PET-MAD-S 1.6 (machine-learned potential) run on SrBaTe2 (R3m) finished: atomic volume = 40.6 Å3/atom
BLYP run on IrCdRbI2Br2Cl2 (P1) finished: atomic volume = 38.3 Å3/atom